Calculated properties

iron tin fluoride (FeSn₂F₆) (space group P1̄, no. 2) was studied in r²SCAN+U+rVV10 shifted to the HSE06 gap, where its refractive index at 589 nm (nearly perpendicular to the bc plane) equals 1.81, its refractive index at 589 nm (at 52° from c) equals 1.89 and its refractive index at 589 nm (at 24° from b) equals 1.90.
Measurements on As2Se2S (amorphous) find a refractive index of 2.7 (at 1550 nm). Within r²SCAN+rVV10 shifted to the HSE06 gap, As₂Se₂S (space group C2/m, no. 12) is found to have a refractive index at 589 nm (at 3° from a) of 3.79, a refractive index at 589 nm (along b) of 4.85 and a refractive index at 589 nm (nearly perpendicular to the ab plane) of 5.02.
magnesium molybdenum sulfide (MgMo₃S₄) (space group P1̄, no. 2) was studied in r²SCAN shifted to the HSE06 gap, where its refractive index at 589 nm (at 41° from b) equals 4.13, its refractive index at 589 nm (at 40° from a) equals 4.32 and its refractive index at 589 nm (at 47° from c) equals 4.74.
Within r²SCAN shifted to the HSE06 gap, lanthanum gold oxide (LaAuO₂) (space group Immm, no. 71) is found to have a refractive index at 589 nm (along a) of 2.32, a refractive index at 589 nm (along b) of 2.71 and a refractive index at 589 nm (along c) of 2.37.
Within r²SCAN shifted to the HSE06 gap, Pr₂Ti₂O₇ (praseodymium titanate) (space group P2₁, no. 4) is found to have a refractive index at 589 nm (at 3° from c) of 2.19, a refractive index at 589 nm (nearly perpendicular to the bc plane) of 2.23 and a refractive index at 589 nm (along b) of 2.26.
BaPtO₃ (barium platinate) (space group P6₃mc, no. 186) was studied in r²SCAN shifted to the HSE06 gap, where its refractive index at 589 nm (across c) equals 2.14 and its refractive index at 589 nm (along c) equals 2.44.
K₂Cd₂Te₂Se (space group C2/m, no. 12) was studied in r²SCAN+rVV10 shifted to the HSE06 gap, where its refractive index at 589 nm (at 15° from c) equals 2.53, its refractive index at 589 nm (along b) equals 2.71 and its refractive index at 589 nm (at 17° from a) equals 2.71.
Measurements on Si (Fd-3m) find a refractive index of 3.42 (at 4000 nm) and a refractive index of 3.45 (300 K). Within r²SCAN shifted to the HSE06 gap, type-IV clathrate Si (space group P6/mmm) is found to have a refractive index at 589 nm (across c) of 3.47 and a refractive index at 589 nm (along c) of 3.42.
Rb5CuCl6 (space group C2/m) was studied in r²SCAN+rVV10 shifted to the HSE06 gap, where its refractive index at 589 nm (at 52° from c) equals 1.57, its refractive index at 589 nm (along b) equals 1.57 and its refractive index at 589 nm (at 35° from a) equals 1.60.
C₇H₁₄Cl₂O₃ (space group Pmn2₁, no. 31) was studied in r²SCAN+rVV10 shifted to the HSE06 gap, where its refractive index at 589 nm (along a) equals 1.62, its refractive index at 589 nm (along b) equals 1.55 and its refractive index at 589 nm (along c) equals 1.56.
Within r²SCAN shifted to the HSE06 gap, potassium thallium chromium oxide (KTlCr₂O₈) (space group P3̄, no. 147) is found to have a refractive index at 589 nm (across c) of 2.14 and a refractive index at 589 nm (along c) of 2.20.
Cu₂MnZr₈(PO₄)₁₂ (space group P1̄, no. 2) was studied in r²SCAN+U shifted to the HSE06 gap, where its refractive index at 589 nm (at 14° from a) equals 1.70, its refractive index at 589 nm (at 44° from c) equals 1.70 and its refractive index at 589 nm (at 30° from b) equals 1.71.
BaBiBSe₄ (space group P2₁/m, no. 11) was studied in r²SCAN shifted to the HSE06 gap+SOC, where its refractive index at 589 nm (along b) equals 3.93, its refractive index at 589 nm (perpendicular to the ab plane) equals 3.85 and its refractive index at 589 nm (along a) equals 4.23.
C₁₂H₁₂BiCl₃N₂ (space group P1̄, no. 2) was studied in r²SCAN shifted to the HSE06 gap+SOC, where its refractive index at 589 nm (at 37° from c) equals 1.77, its refractive index at 589 nm (at 38° from b) equals 1.95 and its refractive index at 589 nm (at 57° from a) equals 1.98.
Within r²SCAN shifted to the HSE06 gap, delafossite copper aluminum oxide (space group R3̄m, no. 166) is found to have a refractive index at 589 nm (across c) of 2.36 and a refractive index at 589 nm (along c) of 1.99.
mercury beryllium selenide (Hg₃BeSe₄) (space group I4̄2m, no. 121) was studied in r²SCAN+rVV10 shifted to the HSE06 gap, where its refractive index at 589 nm (across c) equals 3.20 and its refractive index at 589 nm (along c) equals 3.17.
MnTa₃(PO₄)₆ (space group P1, no. 1) was studied in r²SCAN+U shifted to the HSE06 gap, where its refractive index at 589 nm (at 58° from c) equals 1.73, its refractive index at 589 nm (at 40° from b) equals 1.73 and its refractive index at 589 nm (at 30° from a) equals 1.76.
GeF₂ (germanium difluoride) (space group Pnma, no. 62) was studied in r²SCAN+rVV10 shifted to the HSE06 gap, where its refractive index at 589 nm (along a) equals 1.78, its refractive index at 589 nm (along b) equals 1.82 and its refractive index at 589 nm (along c) equals 1.72.
Within r²SCAN+rVV10 shifted to the HSE06 gap, Sr₂TeCl₂ (space group P3̄m1, no. 164) is found to have a refractive index at 589 nm (across c) of 2.07 and a refractive index at 589 nm (along c) of 2.03.
Within r²SCAN shifted to the HSE06 gap, potassium copper zinc sulfide (KCuZnS₂) (space group Cmme, no. 67) is found to have a refractive index at 589 nm (along a) of 2.30, a refractive index at 589 nm (along b) of 2.17 and a refractive index at 589 nm (along c) of 2.27.
Within r²SCAN shifted to the HSE06 gap, lithium copper sulfide (Li₅CuS₃) (space group C2/c, no. 15) is found to have a refractive index at 589 nm (perpendicular to the bc plane) of 2.14, a refractive index at 589 nm (along b) of 2.17 and a refractive index at 589 nm (along c) of 2.20.
Within r²SCAN+rVV10 shifted to the HSE06 gap, silver niobium chloride (Ag₃NbCl₈) (space group C222, no. 21) is found to have a refractive index at 589 nm (along a) of 2.36, a refractive index at 589 nm (along b) of 2.45 and a refractive index at 589 nm (along c) of 3.35.
C₁₆H₂₁NOTi (space group P1̄, no. 2) was studied in r²SCAN+rVV10 shifted to the HSE06 gap, where its refractive index at 589 nm (at 11° from c) equals 1.72, its refractive index at 589 nm (at 31° from b) equals 1.88 and its refractive index at 589 nm (at 45° from a) equals 2.00.
Within r²SCAN+rVV10 shifted to the HSE06 gap, Cs₃BaGe₂Br₉ (space group P3̄m1, no. 164) is found to have a refractive index at 589 nm (across c) of 2.18 and a refractive index at 589 nm (along c) of 2.16.